r²SCAN+SOC gives half-Heusler GdPdBi a magnetocrystalline anisotropy coefficient of -0.71 MJ/m³ and a magnetocrystalline anisotropy (MCA) of -0.33 meV per magnetic atom.

r²SCAN+SOC predicts that tetragonal MnNiPd2 (P4/mmm) has a magnetocrystalline anisotropy coefficient of 0.36 MJ/m³, a magnetocrystalline anisotropy (MCA) of 0.062 meV per magnetic atom, a magnetocrystalline anisotropy field μ₀H_A of 0.80 T, a magnetic hardness parameter κ of 0.60 and an upper bound on (BH)_max of 254 kJ/m³.

r²SCAN+SOC predicts that TiNi12Al3 (P4/mmm) has a magnetocrystalline anisotropy coefficient of -0.071 MJ/m³ and a magnetocrystalline anisotropy (MCA) of -0.0071 meV per magnetic atom.

r²SCAN+SOC predicts that triclinic Li5VO4 (P-1) has a magnetocrystalline anisotropy coefficient of 0.072 MJ/m³ and a magnetocrystalline anisotropy (MCA) of 0.037 meV per magnetic atom.